Computed values

1. rhombohedral Al3Cu3Ag2 (R32, no. 155): r2SCAN enthalpy of formation -0.03 eV per atom
2. rhombohedral AgK4Cl5 (R-3m, no. 166): r2SCAN+D3(BJ)-ATM lowest optical phonon frequency at Γ (imaginary shown as negative) 42.75 cm⁻¹, ε_∞ (isotropic average) 2.566, direction-averaged n(0) 1.602, refractive index difference n_e − n_o -0.044